Compound; Space group; Case; Theory; Result
platinum copper selenide Pt4CuSe8; No. 166; sulfur-for-selenium substitution (3-fold site), 1 out of 16; DFT (r2SCAN); substitutional energy 0.02 eV
Zr5Al2Sn intermetallic; No. 69; scandium-for-zirconium substitution (14-fold site), 1 out of 20; DFT (r2SCAN); "a-axis lattice constant 10.44 Å; b-axis length 10.45 Å; lattice parameter c 12.55 Å; average distance from the dopant site to its 14 nearest neighbors 3.218 Å; volume change per atom 0.141 %"
InGeTe3; P-31m; sheet, 4 layers; DFT (r2SCAN); ionization potential 5.44 eV
rock-salt ZnO; No. 225; (110) slab, film thickness 7.6 Å; rigid-ion Morse (force field); surface energy per unit area 1.95 J/m^2